Task: estimate the r2SCAN + spin-orbit coupling result for p-type transport in orthorhombic Y₂HfO₅ (space group Cmcm, orthorhombic).
Answer: S (600 K, doping 1e+18 cm⁻³) 748 μV/K, S (600 K, doping 1e+19 cm⁻³) 550 μV/K, S (600 K, doping 1e+20 cm⁻³) 353 μV/K and S (600 K, doping 1e+21 cm⁻³) 165 μV/K

Q: What does HSE06 + spin-orbit coupling give for electrons in Ba2ZnF6 (space group I4/mmm)?
A: The S (600 K, doping 1e+18 cm⁻³) is -511 μV/K, the S (600 K, doping 1e+19 cm⁻³) is -315 μV/K and the S (600 K, doping 1e+20 cm⁻³) is -137 μV/K.

Task: estimate the r2SCAN + spin-orbit coupling result for p-type transport in orthorhombic Sr₈Cu₃In₄N₅ (space group Immm, orthorhombic) (remark: The undoped crystal's own electrons and holes change the coefficient by 10 μV/K or more up to 10²⁰ per cm³ at 300 K, up to 10²⁰ at 600 K and up to 10²¹ at 900 K, and the second set's often at heavier doping and lower temperature too. Those values, of which some even have their sign reversed, hang on the overlap, and on giving electrons and holes the same relaxation time. r2SCAN can close a real gap).
Answer: S (600 K, doping 1e+18 cm⁻³) -2 μV/K, S (600 K, doping 1e+19 cm⁻³) -1 μV/K, S (600 K, doping 1e+20 cm⁻³) 1 μV/K and S (600 K, doping 1e+21 cm⁻³) 27 μV/K

Task: estimate the r2SCAN + spin-orbit coupling result for electrons in Pt2SeS (space group P-4m2) (remark: The undoped crystal's own electrons and holes change the coefficient by 10 μV/K or more up to 10¹⁹ per cm³ at 600 K and up to 10¹⁹ at 900 K, and the second set's often at heavier doping and lower temperature too. Those values hang on the gap, and on giving electrons and holes the same relaxation time. r2SCAN usually makes a gap too narrow. HSE06 gives these bands a gap of 1.38 eV).
Answer: S (600 K, doping 1e+18 cm⁻³) -162 μV/K, S (600 K, doping 1e+19 cm⁻³) -366 μV/K, S (600 K, doping 1e+20 cm⁻³) -198 μV/K and S (600 K, doping 1e+21 cm⁻³) -83 μV/K